Simulation summary

formula & space group & theory & remark & magnetization M [μB/atom] & lab value \\
\hline
K$_2$SrAu$_4$ & #166 & r2SCAN+rVV10 & - & 0.00 & - \\
NiMnV$_4$O$_{12}$ & #5 & r2SCAN+U & - & 0.39 & - \\
Zr$_2$V$_2$C$_3$ & #12 & revTPSS & - & 0.00 & - \\
SnCl$_2$F$_2$ & #15 & r2SCAN+rVV10 & - & 0.00 & - \\
Ba$_2$Sr$_6$Ni & #225 & r2SCAN & - & 0.05 & - \\
ScRhO3 & Pnma & r2SCAN & - & 0.00 & - \\
CuV2O6 & P-1 & r2SCAN+U & the magnetic order is undecided & 0.00 & - \\
Cr3TeI7 & P3m1 & r2SCAN+rVV10 & - & 0.82 & - \\
Zr$_3$TaO & #221 & r2SCAN & - & 0.00 & - \\
Cu$_3$VSe$_3$S & #160 & r2SCAN & - & 0.00 & - \\
Sr$_2$H$_3$I & #164 & r2SCAN & - & 0.00 & - \\
Ni$_{16}$ZrTi$_7$O$_{32}$ & #215 & HSE06 & the magnetic order is undecided & 0.57 & - \\
Sr8Y3Cu8GaNb4O32 & Imm2 & r2SCAN+U & - & 0.00 & - \\
Chevrel-phase DyMo$_6$Se$_8$ & - & r2SCAN & 4f moments left out & 0.00 & - \\
CdSiN$_2$ & #33 & r2SCAN & - & 0.00 & - \\
Ca$_8$La$_8$Mn$_7$Fe$_8$VO$_{48}$ & #1 & r2SCAN+U & - & 0.75 & - \\
CeCu6Si2 & P4/mmm & r2SCAN & - & 0.00 & - \\
Y$_2$AsO & #166 & r2SCAN & - & 0.00 & - \\
BaAgO2 & Cmcm & r2SCAN & - & 0.00 & - \\
IrPt3Al2 & Pmma & r2SCAN & - & 0.00 & - \\
Li2IrAl & F-43m & r2SCAN & - & 0.00 & - \\
monoclinic As$_2$Se$_3$ & - & r2SCAN+rVV10 & - & 0.00 & - \\
LaZn$_3$As$_3$ & #62 & r2SCAN & - & 0.00 & - \\
Ag2SiTe3 & Imm2 & r2SCAN+rVV10 & - & 0.00 & - \\
InS & #140 & r2SCAN+rVV10 & - & 0.00 & - \\
Nd$_6$DySe$_8$ & #225 & r2SCAN+rVV10 & 4f moments left out & 0.00 & - \\
HfFeAs & #62 & r2SCAN & - & 0.00 & - \\
ilmenite-type NiMnO$_3$ & #148 & r2SCAN+U & - & 0.20 & saturation moment per atom 0.088 μB (298 K, room temperature, not ground state) \\
Sc$_2$Ni$_3$P$_4$ & #115 & r2SCAN & - & 0.00 & - \\
ScMo$_2$O$_6$ & #14 & HSE06 & - & 0.00 & - \\
Ag$_3$AsTe$_2$S$_2$ & #5 & r2SCAN+rVV10 & - & 0.00 & - \\
BaPd$_3$Zn$_2$ & #191 & r2SCAN & - & 0.00 & - \\